DFT results

MgZn2Ti3O8 [C2/m] by r2SCAN+U -> modulus of rigidity 73.2 GPa, E 192 GPa, Poisson ratio 0.31, density ρ 4.66 g cm⁻³, inverse volume compressibility 172 GPa, AU 0.31
Mg2CdTe3 [Cc] by r2SCAN+rVV10 -> modulus of rigidity 13.2 GPa, E 35.7 GPa, Poisson ratio 0.35, density ρ 4.46 g cm⁻³, inverse volume compressibility 39.8 GPa, AU 1.0
Y3MgAgAu2Al2 [Amm2] by r2SCAN -> modulus of rigidity 36.9 GPa, E 97.0 GPa, Poisson ratio 0.31, density ρ 7.25 g cm⁻³, inverse volume compressibility 86.9 GPa, AU 1.5
Sr2Ir2Cu [Immm] by r2SCAN -> modulus of rigidity 38.5 GPa, E 101 GPa, Poisson ratio 0.31, density ρ 9.28 g cm⁻³, inverse volume compressibility 82.7 GPa, AU 0.84
FePd9Al2 [P4/mmm] by r2SCAN -> modulus of rigidity 57.2 GPa, E 156 GPa, Poisson ratio 0.36, density ρ 10.2 g cm⁻³, inverse volume compressibility 183 GPa, AU 1.6
ZrNiSi [Pnma] by r2SCAN -> modulus of rigidity 108 GPa, E 267 GPa, Poisson ratio 0.24, density ρ 6.63 g cm⁻³, inverse volume compressibility 173 GPa, AU 0.14
Ba2CuO2Br [R-3m] by r2SCAN+rVV10 -> modulus of rigidity 15.1 GPa, E 41.0 GPa, Poisson ratio 0.36, density ρ 4.85 g cm⁻³, inverse volume compressibility 47.6 GPa, AU 0.86
MnFeZn6 [P4/mmm] by r2SCAN -> modulus of rigidity 51.5 GPa, E 133 GPa, Poisson ratio 0.29, density ρ 7.77 g cm⁻³, inverse volume compressibility 107 GPa, AU 1.5
niobium-germanium [P42/n] by r2SCAN -> modulus of rigidity 69.4 GPa, E 185 GPa, Poisson ratio 0.33, density ρ 8.34 g cm⁻³, inverse volume compressibility 185 GPa, AU 0.33; vs expt.: Nb3Ge (β-W type, Pm-3n): density = 8.47 g/cm³ (X-ray density)
RhGa5 [I4/mcm] by r2SCAN -> modulus of rigidity 32.3 GPa, E 87.1 GPa, Poisson ratio 0.35, density ρ 7.49 g cm⁻³, inverse volume compressibility 91.0 GPa, AU 1.4
Li4BeN2 [R-3m] by r2SCAN -> modulus of rigidity 50.7 GPa, E 124 GPa, Poisson ratio 0.22, density ρ 1.66 g cm⁻³, inverse volume compressibility 71.8 GPa, AU 1.6
Cs2Mn3Te4 [Ibam] by r2SCAN+rVV10 -> modulus of rigidity 13.2 GPa, E 33.0 GPa, Poisson ratio 0.25, density ρ 5.00 g cm⁻³, inverse volume compressibility 22.0 GPa, AU 0.19